| crystal | case | theory | remark | result |
|---|---|---|---|---|
| ruthenium substituting for scandium at the Σ3 (112)[1-10] symmetric tilt grain boundary in L1_2 Al3Sc | most compressed Sc substitutional site, solute coverage 1/1.64 nm⁻² | DFT-r2SCAN | not checked against measurements | solute binding energy relative to a substitutional site in bulk Al3Sc, negative if bound -1.47 eV |
| substitutional Mn (for Al) at the Al3Sc/wurtzite-AlN (111)/(000-1) coincidence interface, AlN N-terminated | substitutional at the most loosely packed Al site, 1.16 nm² per solute, 4:13 supercell matching, rotation 13.9°, in-plane strain in AlN of 3.2% and 3.2% | DFT-r2SCAN | not checked against measurements; an idealized interface, with no sites tried inside the AlN | solute binding energy relative to a substitutional site in bulk Al3Sc, negative if bound -0.25 eV |
| Ti substituting for Sc at the coincidence interface of Al3Sc(111) with Ti(0001) | areal solute density 1/0.87 nm⁻², commensurate 1:4 surface cells, θ = 0°, ε(Ti) = -1.6%, -1.6% | DFT-PBEsol | not checked against measurements; an idealized interface, with no sites tried inside the Ti | ΔE_seg for the lowest-energy segregation site, bulk Al3Sc substitutional reference (negative = attractive) -0.31 eV |